First-principles data

amorphous germanium-antimony-tellurium-selenium (10 at.% Ge, 11 at.% Sb, 12 at.% Te and 67 at.% Se) / r²SCAN+rVV10 (remark: a learned potential made the glass) / density ρ 4.73 g/cm³
a-Al14.6Si14.6K10.4Sr2.1O58.3 / r²SCAN+rVV10 (remark: a learned potential made the glass; the cells have voids; this method failed its lab check; its conductivities tend to be low) / Allen–Feldman thermal conductivity κAF at T = 100 K 0.391 W/(m K) / Allen–Feldman thermal conductivity κAF at T = 150 K 0.526 W/(m K) / Allen–Feldman thermal conductivity κAF at T = 200 K 0.618 W/(m K) / Allen–Feldman thermal conductivity κAF at T = 250 K 0.683 W/(m K) / Allen–Feldman thermal conductivity κAF at T = 400 K 0.795 W/(m K) / Allen–Feldman thermal conductivity κAF at T = 500 K 0.834 W/(m K)